Simulation summary

crystal	system	method	remark	result
hydroxylated bixbyite In2O3(111) surface with 3.4 bridging OH groups per nm²	surface In atom (bonded to 4 O, and to 2 F of the adsorbate; 1.7 Å below the adsorbate-free surface's top heavy atom) beside reacted MoF6 (split into F5MoO (with O from the slab, on In) and F (on In)), surface coverage 0.56 nm⁻²	PBEsol ΔSCF on r2SCAN+rVV10 geometries	its lab check passed, but had no case like this; its calibration, in a metal, may not carry over; other products may be lower	core-level In 3d5/2 binding energy (from the vacuum level of the adsorbate-free surface, calibrated to one measured line) 448.82 eV
bare Ta(110)	In atom (in CH3In; bonded to C, and to 3 Ta of the surface) of reacted InMe3 (split into CH3In (on Ta) and 2 × CH3 (on Ta)), coverage 0.81 per nm²	RPBE ΔSCF on r2SCAN+rVV10 geometries	its lab check passed, but had no case like this; its calibration, in a metal, may not carry over; other products may be lower	core-level In 3d5/2 binding energy (from the Fermi level, calibrated to one measured line) 443.77 eV
H/Ge(100)-(2×1) (1 ML, one H per dimer atom)	In atom (in C2H6In; bonded to 2 C, and to Ge of the surface) of the adsorbed product of the step Ge-H* + InMe3 → Ge-InMe2* + CH4, surface coverage 0.78 nm⁻²	HSE06 ΔSCF on r2SCAN+rVV10 geometries	its lab check passed, but had no case like this; its calibration, in a metal, may not carry over; the product may have lower forms	core-level In 3d5/2 binding energy (from the vacuum level of the adsorbate-free surface, calibrated to one measured line) 449.21 eV
bare Co(0001)	In atom (bonded to 3 Co of the surface) of reacted InCl3 (split into In (on Co) and 3 × Cl (on Co)), coverage 1.19 per nm²	PBEsol ΔSCF on r2SCAN+rVV10 geometries	its lab check passed, but had no case like this; its calibration, in a metal, may not carry over; other products may be lower	core-level In 3d5/2 binding energy (from the Fermi level, calibrated to one measured line) 443.89 eV
clean InP(110) slab	surface In atom (bonded to 3 P, and to O of the adsorbate; 0.5 Å below the adsorbate-free surface's top heavy atom) beside intact adsorbed RuO4, surface coverage 0.68 nm⁻²	HSE06 ΔSCF on r2SCAN+rVV10 geometries	its lab check passed, but had no case like this; partly dissociated, with a bond stretched by over 18%; its calibration, in a metal, may not carry over; at best metastable, as a reacted form is lower	core-level In 3d5/2 binding energy (from the vacuum level of the adsorbate-free surface, calibrated to one measured line) 449.47 eV
bare TiN(100)	In atom (bonded to 3 Cl) of intact adsorbed InCl3, coverage 0.86 per nm²	r2SCAN ΔSCF on r2SCAN+rVV10 geometries	its lab check passed, but had no case like this; partly dissociated, with a bond stretched by over 18%; its calibration, in a metal, may not carry over; a charge-transfer final state, so the main line may lie higher	core-level In 3d5/2 binding energy (from the Fermi level, calibrated to one measured line) 445.22 eV
adsorbate-free β-Si3N4(10-10)	In atom (in CH3In; bonded to C, and to 2 N of the surface) of reacted InMe3 (split into CH3In (on N) and 2 × CH3 (on Si)), surface coverage 0.76 nm⁻²	r2SCAN ΔSCF on r2SCAN+rVV10 geometries	its lab check passed, but had no case like this; its calibration, in a metal, may not carry over; other products may be lower	core-level In 3d5/2 binding energy (from the vacuum level of the adsorbate-free surface, calibrated to one measured line) 451.46 eV